With DFT-r2SCAN, we obtain for W2MoTc (Fm-3m, no. 225) a crystal density of 15.12 g/cm^3, a cohesive energy of the solid of 6.94 eV atom⁻¹ and a density of states at the Fermi level of 0.729 per eV per atom.
With DFT-r2SCAN, we obtain for ScHfN2 (R-3m) a crystal density of 9.11 g/cm^3, a formation energy ΔE_cp relative to the most competing phases of -6 meV/atom and a density of states at the Fermi level of 0.22 per eV per atom.
Calculations on SrMg5P4 (P-3m1, no. 164) with DFT-r2SCAN yield a crystal density of 2.61 g/cm^3, a formation energy ΔE_cp relative to the most competing phases of 26 meV/atom and a cohesive energy of the solid of 3.36 eV atom⁻¹.
With r2SCAN+rVV10, we obtain for Cs2PbSbF (R3m) a crystal density of 5.69 g/cm^3, a formation energy ΔE_cp relative to the most competing phases of 38 meV/atom and a cohesive energy of the solid of 3.06 eV atom⁻¹.